{"compound": "MgNiIn", "space_group": "Pnma", "system": "(100) surface, 12.8 Å film", "method": "DFT (r2SCAN)", "mean NN distance [Å]": 2.547, "z_max − z_min of the slab's atomic positions [Å]": 11.04, "minimum distance between any two atoms [Å]": 2.474}
{"compound": "NaNpCO₅ (100)", "space_group": "Pmn2₁, No. 31", "system": "12.2 Å slab", "method": "DFT (PBEsol)", "mean NN distance [Å]": 1.605, "z_max − z_min of the slab's atomic positions [Å]": 11.25, "minimum distance between any two atoms [Å]": 1.250}
{"compound": "USi (010)", "space_group": "Pnma, No. 62", "system": "3.5 Å slab", "method": "DFT (PBEsol)", "mean NN distance [Å]": 2.596, "z_max − z_min of the slab's atomic positions [Å]": 2.362, "minimum distance between any two atoms [Å]": 2.362}
{"compound": "In₅Sn (10-10)", "space_group": "R32, No. 155", "system": "6.6 Å slab", "method": "DFT (PBEsol)", "mean NN distance [Å]": 3.074, "z_max − z_min of the slab's atomic positions [Å]": 5.497, "minimum distance between any two atoms [Å]": 2.984}
{"compound": "TiNbPdZn (110)", "space_group": "P4mm, No. 99", "system": "4.0 Å slab", "method": "DFT (r2SCAN)", "mean NN distance [Å]": 2.611, "z_max − z_min of the slab's atomic positions [Å]": 2.054, "minimum distance between any two atoms [Å]": 2.592}
{"compound": "Sc4Pt2AuAg", "space_group": "R-3m", "system": "(11-20) surface, 9.3 Å film", "method": "DFT (r2SCAN)", "mean NN distance [Å]": 2.756, "z_max − z_min of the slab's atomic positions [Å]": 7.154, "minimum distance between any two atoms [Å]": 2.629}
{"compound": "Ni₂CuAl₄ (010)", "space_group": "Amm2, No. 38", "system": "6.9 Å slab", "method": "DFT (r2SCAN)", "mean NN distance [Å]": 2.451, "z_max − z_min of the slab's atomic positions [Å]": 5.550, "minimum distance between any two atoms [Å]": 2.353}
{"compound": "MgYNi₂Si₂ (11-20)", "space_group": "P-3m1, No. 164", "system": "6.0 Å slab", "method": "DFT (r2SCAN)", "mean NN distance [Å]": 2.443, "z_max − z_min of the slab's atomic positions [Å]": 4.615, "minimum distance between any two atoms [Å]": 2.282}
{"compound": "SnSSe", "space_group": "P6₃mc, No. 186", "system": "two-dimensional (2D) nanosheet, 3 monolayers", "method": "r²SCAN+D3(BJ)", "mean NN distance [Å]": 2.627, "thickness d from the bottommost to the topmost atom [Å]": 15.30, "mean interlayer spacing ⟨d⟩ [Å]": 6.132}
{"compound": "Pd₃V₂S₈", "space_group": "P-3m1, No. 164", "system": "two-dimensional (2D) nanosheet, 3 monolayers", "method": "HSE06+D3", "mean NN distance [Å]": 2.160, "thickness d from the bottommost to the topmost atom [Å]": 21.67, "mean interlayer spacing ⟨d⟩ [Å]": 6.848}
{"compound": "NiSn (10-11)", "space_group": "P6/mmm, No. 191", "system": "8.3 Å slab", "method": "DFT (r2SCAN)", "mean NN distance [Å]": 2.504, "z_max − z_min of the slab's atomic positions [Å]": 8.383, "minimum distance between any two atoms [Å]": 2.455}
{"compound": "foordite (SnNb₂O₆)", "system": "(001)-oriented surface, 8.3 Å slab", "method": "hybrid DFT (HSE06)", "mean NN distance [Å]": 1.865, "z_max − z_min of the slab's atomic positions [Å]": 7.847, "minimum distance between any two atoms [Å]": 1.696}